Computed values

Ir(111) surface with a 1/4 ML (2×2) oxygen overlayer in fcc hollow sites, reacted H2 (split into 2 × H (on Ir)), adsorbed at an areal density of 0.98/nm² by r2SCAN on r2SCAN+rVV10 geometries (remark: other products may be lower) → surface work function in the presence of the adsorbate 5.72 eV